Calculated properties

[r²SCAN] LuMn6Ge6 (P6/mmm): logarithmic derivative of the magnetic moment with respect to volume = 0.99, modulus of hydrostatic compression = 136 GPa
[r²SCAN] CoFeB (Fmmm): logarithmic derivative of the magnetic moment with respect to volume = 0.78, modulus of hydrostatic compression = 260 GPa